Calculated properties

Calculations on the gas-phase reaction Ru(MeCp)(dmpd) + NH3 → Ru(dmpd)(NH2) + MeCpH (dmpd: 2,4-dimethylpentadienyl) with transition-state theory on ωB97M-V//PBE0-D3(BJ) (remark: not checked against measurements; the saddle lies below the separated products; the barrier from the reactants' complex may be much higher) yield a log10 of the pseudo-first-order rate constant in s⁻¹ at 100 Pa of co-reactant and 200 °C of -21.4, a log10 of the pseudo-first-order rate constant in s⁻¹ at 100 Pa of co-reactant and 300 °C of -17.4 and a log10 of the pseudo-first-order rate constant in s⁻¹ at 100 Pa of co-reactant and 400 °C of -14.5.